Calculated properties

* Pd3AsSe(001) slab in C2/m, #12, 12.8 Å thick: OFR2 (remark: doubtful: it includes the strain energy of another functional's geometry) surface energy per unit area 0.55 J m⁻²
* SrCaAg in I4mm, (110) surface, 10.7 Å film: optPBE-vdW surface energy per unit area 0.51 J m⁻²
* HfAs(001) slab in Cmcm, #63, 10.9 Å thick: r2SCAN+SOC (remark: doubtful: it includes the strain energy of another functional's geometry) surface energy per unit area 1.89 J m⁻²
* Fe2Al in I41/amd, (001) surface, 5.6 Å film: r2SCAN surface energy per unit area 1.79 J m⁻²